DFT results

Formula & Space group & Case & Method & Remark & Defect formation enthalpy ΔHf [eV] \\
\hline
CrFe2GaC & P4/mmm & neutral Ga_Fe center, 30-atom supercell, referenced to the pure elements & r2SCAN meta-GGA & - & 1.3 \\
YBiO2F2 & P-4m2 & neutral O interstitial, 24-atom cell, from the pure elements & DFT (PBEsol) & - & 1.2 \\
Mg3HfTi2N6 & C2/m & neutral N_i center, 48-atom supercell, referenced to the pure elements & MS-B86bl & doubtful: it includes the strain energy of another functional's geometry & 4.2 \\
VZn7 & Fm-3m & neutral Zn_V center, 32-atom cell, V-rich growth conditions & HSE06 hybrid DFT & doubtful: it includes the strain energy of another functional's geometry & 0.1 \\
Pb7Se4Te3 & Cm & neutral Se_Pb center (site 2 of 7), 42-atom supercell, referenced to the pure elements & r2SCAN meta-GGA & - & 2.5 \\
K2HfPoO6 & Fm-3m & neutral V_K center, 30-atom supercell, referenced to the pure elements & r²SCAN+D3(BJ) & - & 5.5 \\
NaTl2MnCl6 & I4/m & neutral Tl interstitial, 30-atom cell, from the pure elements & r²SCAN+rVV10 & - & -0.1 \\
Y2PtNiC & P4/mmm & neutral Pt vacancy, 30-atom cell, from the pure elements & r2SCAN meta-GGA & - & 2.2 \\
Na2HgBr4 & Cmmm & neutral Hg_i center, 28-atom supercell, referenced to the pure elements & MACE-MPA-0 (machine-learned potential) & - & 0.4 \\
Mg2Ni3B & R-3m & neutral Ni_Mg center, 24-atom supercell, referenced to the pure elements & AM05 & doubtful: it includes the strain energy of another functional's geometry & 0.7 \\
W3MoSe5Te3 & P1 & neutral Se vacancy (site 2 of 5), 24-atom cell, from the pure elements & rVV10 & doubtful: it relaxed to a cell whose proportions differ from the given one's by over 8% & 3.0 \\
Ti3InO & Cmcm & neutral V_In center, 30-atom supercell, referenced to the pure elements & r2SCAN meta-GGA & - & 2.6 \\